DFT results

We ran TASK on an N dangling bond (backed by two Si) near the interface of Si3N4 on the polar faces of Al0.25Ga0.75N (4.6 Å into the amorphous Si3N4 from interface 2, the N face, (000-1), of Al0.25Ga0.75N against Si3N4) (remark: one site in one model; one charge is only metastable; the glass itself may hold the carrier; the defect moves or rebonds away from this site; the same calculation in HSE06 missed its lab check) and found that its transition level above valence band of Al0.25Ga0.75N (+1/0) is 0.35 eV. We ran HISS on N_O near the Al₂O₃/Al₀.₂₅Ga₀.₇₅N(0001) interface (Al₂O₃/Al₀.₂₅Ga₀.₇₅N interface #1 (Ga-polar, (0001)), 4.7 Å on the amorphous Al₂O₃ side, bonded to 3 Al) (remark: one site in one model; the same calculation in HSE06 missed its lab check) and found that its transition level above valence band of Al0.25Ga0.75N (0/-1) is 1.93 eV. We ran r2SCAN on a Ga vacancy near the SiO₂ interface on both polar faces of Al₀.₂₅Ga₀.₇₅N (in Al₀.₂₅Ga₀.₇₅N, 3.9 Å from interface 2 (Al₀.₂₅Ga₀.₇₅N (000-1), N face, against SiO₂), 4 N neighbours) (remark: one site in one model; the defect moves or rebonds away from this site; the same calculation in HSE06 missed its lab check) and found that its transition level above valence band of Al0.25Ga0.75N (+2/0) is 0.62 eV.